Computed values

We ran r2SCAN on HSE06 geometries on an oxygen–titanium divacancy in anatase TiO2 (charge -1, spin 1/2, about Cs symmetry, nucleus: Ti with 6 O at 1.80 to 2.18 Å, 1.98 Å from the atom with the most spin, mean of 2 alike) (remark: this charge is never the stable one) and found that its quadrupole coupling constant eQV_zz/h for titanium-47 is -15.3 MHz and its spin-up minus spin-down electron count in the atom's Voronoi cell is -0.029 electrons.